Computed values

180° wall between polar domains on the (11-20) plane of wurtzite Al0.875La0.125N, (11-20) armchair IDB, one 240-site random-alloy cell by r2SCAN on r2SCAN+rVV10 geometries (remark: not checked against measurements) → σ_DW 255 mJ/m², average Peierls-type barrier for one-step motion of a flat domain wall 258 mJ/m²
formation of Zn(CH3CH)(C2H5) and CH4 from Zn(C2H5)2 and CH3 via gas-phase abstraction by transition-state theory with Eckart tunneling on PW6B95-D3(BJ)//ωB97X-D3(BJ) → base-10 logarithm of the limiting high-pressure rate constant k_∞ in cm³ molecule⁻¹ s⁻¹ at 100 °C -16.7, base-10 logarithm of the limiting high-pressure rate constant k_∞ in cm³ molecule⁻¹ s⁻¹ at 200 °C -16.0, base-10 logarithm of the limiting high-pressure rate constant k_∞ in cm³ molecule⁻¹ s⁻¹ at 300 °C -15.4, base-10 logarithm of the limiting high-pressure rate constant k_∞ in cm³ molecule⁻¹ s⁻¹ at 400 °C -15.0